Calculations on intralayer interstitial H in free-standing monolayer WSe2 (2H phase) with hybrid DFT (HSE06) (remark: not checked against measurements) yield a binding energy of the free neutral atom to the sheet (positive if bound) of 0.82 eV.
With hybrid DFT (HSE06), we obtain for Sn adatom on a freestanding 2H-WS2 monolayer (remark: not checked against measurements) a binding energy of the free neutral atom to the sheet (positive if bound) of 0.61 eV.
Calculations on interstitial Mo inside the layer in free-standing monolayer MoS2 (2H) under 2% biaxial tension with r2SCAN+rVV10 (remark: not checked against measurements) yield a binding energy of the free neutral atom to the sheet (positive if bound) of 2.45 eV.